We ran r2SCAN+rVV10 on Cmcm CaSO4(001) on I4/mmm Li2CN2(101) and found that its work of separation is 0.60 J/m^2, its shortest film–substrate distance is 1.92 Å and its potential step due to the interface dipole is 0.87 eV.

When I-4 ZnGa2Se4(100) on Pna21 ZnGeN2(010) is calculated with r2SCAN+rVV10, the work of separation is 0.45 J/m^2, the shortest film–substrate distance is 2.52 Å and the potential step due to the interface dipole is -0.76 eV.